Calculated properties

NbRhSe₂Te₂ (Pm), 2D form, 2 layers | LDA+SOC | N(E) within ~0.2 eV of EF 0.170 states/eV per atom
yttrium scandium nitride (Y₃Sc₄N₇) (R3̄m) | MN12-SX | theoretical largest energy gap near the Fermi level 1.167 eV | theoretical HOMO-LUMO gap 1.167 eV
SrMg2Pt (Cmcm), (001) surface, 12.2 Å film | HSE06 | N(E) within ~0.2 eV of EF 0.429 states/eV per atom
lanthanum chromium fluoride (LaCrF₆) (Fm3̄m) | PBEsol (remark: without LO-TO splitting) | highest Γ-point phonon frequency 614 cm^-1
magnesium cadmium oxide (MgCd₃O₄) (Cmmm), neutral hydrogen interstitial (Hᵢ), 32-atom cell, from the pure elements | WC (remark: doubtful: it includes the strain energy of another functional's geometry) | E_form 0.64 eV
indium gallium arsenide (InGa₃As₄) (Pm3̄m) | MACE-MPA-0 (machine-learned potential) (remark: doubtful: the cell and its end members may not have kept one structure) | mixing enthalpy with respect to Fm3̄m InAs and Fm3̄m GaAs 37.90 meV per atom
hafnium chromium phosphide (HfCrP) (Pnma), (001) surface, 14.9 Å film | PBEsol | average nearest-neighbor distance 2.450 Å | separation of the film's two opposite outermost atomic planes 13.57 Å | minimum distance between any two atoms 2.358 Å
Zr₅AgSn₃ intermetallic (P6₃/mcm), aluminum-on-silver substitution (AlAg), 1 in 4 | HSE06 (remark: doubtful: it includes the strain energy of another functional's geometry) | substitution energy -1.10 eV
As₄Ga₂In₆PSb₃ (Fmm2) | MACE-MPA-0 (machine-learned potential) | average volume per atom 30.0 Å³/atom
L12 Fe₃Ni, (111) surface, 6.0 Å film | PBEsol | surface energy per unit area 2.56 J m-2
CaGe₄MgO₁₀ (Pmc2₁) | PBEsol | CBM effective mass 0.31 mₑ
MgLa4Cu (P4/mmm), (110) surface, 10.4 Å film | HSE06 | vacuum work function 2.87 eV
SrCuO6I (P312), neutral H interstitial, 27-atom cell | MGGAC | net spin magnetic moment per cell 5.005 μB | largest on-site spin moment 1.043 μB
Cl₂Fr₄O, film with its surfaces parallel to the (100) planes, about 14 Å thick (on the ordered crystal's own axes), with Rb for the outermost Fr | optPBE-vdW | CBM depth below vacuum 2.27 eV
CoAu₈ intermetallic (I4/mmm), (100) surface, 17.4 Å film | r2SCAN+rVV10 (remark: not the ground state; doubtful) | N(E) within ~0.2 eV of EF 0.354 states/eV per atom | spin polarisation near the Fermi level -28.27 %
TiRh₈ intermetallic (I4/mmm), (110) surface, 11.4 Å film | r2SCAN | surface energy per unit area 2.41 J m-2
barium lanthanum gold telluride (BaLaAuTe₃) (Cmcm), neutral lanthanum-on-gold antisite defect (LaAu), 36-atom cell | r2SCAN | average outward relaxation of the first-neighbor shell around the defect 0.248 Å | max. displacement of host atoms 0.327 Å
ZrTi3N2 (Amm2) | MACE-MPA-0 (machine-learned potential) | compression modulus 189 GPa
TiSi (Cmmm), (100) surface, 9.0 Å film | PBEsol | vacuum work function 3.96 eV
nickel indium bismuth antimonide (Ni₆In₂BiSb) (P6̄m2), neutral carbon interstitial (Cᵢ), 30-atom cell, from the pure elements | LDA (remark: doubtful: it includes the strain energy of another functional's geometry) | E_form 0.08 eV
tin titanium oxide (SnTiO₃) (P2₁/m), (010) surface, 5.6 Å film | HSE06 | CBM depth below vacuum 2.39 eV
Co5Ge3 (P63/mcm), Al substituting for Ge, 1 in 12 | r2SCAN | N(E) within ~0.4 eV of EF 0.491 states/eV per atom | spin polarisation near the Fermi level -36.78 % | net spin magnetic moment per cell 23.87 μB | largest on-site spin moment 1.544 μB
magnesium yttrium scandium carbide (MgY₂ScC) (P4/mmm), cadmium-on-scandium substitution (CdSc), 1 in 6 | MACE-MPA-0 (machine-learned potential) | substitution energy 0.78 eV
hafnium selenide (HfSe₃) (P2₁/m), ruthenium-on-hafnium substitution (RuHf), 1 in 8 | vdW-DF3-opt1 (remark: doubtful: it includes the strain energy of another functional's geometry) | substitution energy 4.51 eV
S₂Sb₆Se₂Te₅ (P1̄), neutral antimony-on-selenium antisite defect (SbSe), 30-atom cell, from the pure elements | r2SCAN+D3(BJ) (remark: doubtful: it includes the strain energy of another functional's geometry) | E_form 1.00 eV
GeSi₆Sn (P3m1), aluminum-on-germanium substitution (AlGe), 1 in 4 | PBEsol | N(E) within ~0.4 eV of EF 0.108 states/eV per atom
Bi₂KNaO₁₂Ti₄ (Amm2), germanium-on-bismuth substitution (GeBi) (site 2 of 2), 1 in 4 | PBEsol+SOC | net spin magnetic moment per cell 0.998 μB | largest on-site spin moment 0.314 μB | largest magnitude of the atomic orbital moment μL 0.001 μB
AuCu₂S₄Si (I4̄2m) | HSE06 | N(E) within ~0.2 eV of EF 0.491 states/eV per atom
Cu₂SSiTe₃Zn (Cm), selenium-on-tellurium substitution (SeTe) (site 1 of 2), 1 in 12 | r2SCAN | substitution energy -0.36 eV
CuLaSTe (P2₁/c) | PBEsol | Hill shear modulus 37.55 GPa | polycrystalline Young's modulus (Hill) 95.43 GPa | VRH Poisson's ratio 0.271 | longitudinal wave speed cL in a polycrystal 4.237 km s⁻¹ | shear sound speed (polycrystalline) 2.376 km s⁻¹ | Debye characteristic temperature from elastic data 278.4 K
NiAu₄Ag intermetallic (P4/mmm), neutral gold vacancy (VAu) (next to 4 Ag and 8 Au), 24-atom cell | PBEsol | N(E) within ~0.4 eV of EF 0.758 states/eV per atom
MnAu4Ag (P4/mmm), (101) surface, 12.5 Å film | BEEF-vdW (remark: not the ground state) | N(E) within ~0.2 eV of EF 0.375 states/eV per atom | largest on-site spin moment 4.105 μB